Simulation summary

Compound	Case	Method	Remark	Result
AlMe2Cl adsorbed on fluorinated MgO(111), with 13.1 bridging F per nm²	coverage 1.09 per nm², intact	HSE06-D3//r²SCAN+rVV10	not checked against measurements	energy of adsorption from one-half of an isolated [(CH3)2AlCl]2 molecule 0.03 eV
AlMe2Cl adsorbed on Si(111), with one OH on each top Si atom	molecular adsorbate, areal density 0.87 nm⁻²	HSE06-D3//r²SCAN+rVV10	not checked against measurements; an idealized termination	energy of adsorption from one-half of an isolated [(CH3)2AlCl]2 molecule -0.89 eV
Al(CH3)3 on a clean AlN(10-10) slab	molecular adsorbate, areal density 1.08 nm⁻²	r²SCAN+rVV10	not checked against measurements; at best metastable, as a reacted form is lower in r2SCAN+rVV10	adsorption energy referenced to half a gas-phase Al2Me6 dimer -2.46 eV
AlMe3 adsorbed on Si0.5Ge0.5(100), with OH on each dimer's Si and H on its Ge, on alternate sides of the row	molecular adsorbate, areal density 0.82 nm⁻²	rev-vdW-DF2//r²SCAN+rVV10	not checked against measurements; one random arrangement of the alloy; at best metastable, as a reacted form is lower in r2SCAN+rVV10	adsorption energy referenced to half a gas-phase Al2Me6 dimer -0.80 eV
adsorbed H atom on Al3Ti(110) with Al termination	1.4 H/nm², most stable site	rev-vdW-DF2	this method missed its lab check on pure metals	adsorption energy per H atom with respect to H2 gas (negative when exothermic) -0.16 eV
AlMe2Cl adsorbed on bare tetragonal SrTiO3(001), TiO2-ended	molecular adsorbate, areal density 0.83 nm⁻²	ωB97M-V//r²SCAN+rVV10	not checked against measurements; partly dissociated, with a bond stretched by over 18%; the real surface's reconstruction is left out; at best metastable, as a reacted form is lower in r2SCAN+rVV10	energy of adsorption from one-half of an isolated [(CH3)2AlCl]2 molecule -2.24 eV
AlCl3 on β-Si3N4(0001) (6.0 Si-H/nm², 6.0 NH/nm²)	molecular adsorbate, areal density 0.67 nm⁻²	RPBE-D3//r²SCAN+rVV10	not checked against measurements	adsorption energy referenced to half a gas-phase Al2Cl6 molecule -0.94 eV
atomic Cl on the Si-terminated C54-TiSi2(111) surface	axes a < b < c, 1.5 Cl atoms/nm², most stable site	BEEF-vdW on rescaled rev-vdW-DF2 geometries	the same calculation in rev-vdW-DF2 missed its lab check on pure metals; the clean surface is partly reconstructed	adsorption energy (Cl taken from gaseous HCl minus ½ H2, negative if exothermic) -0.89 eV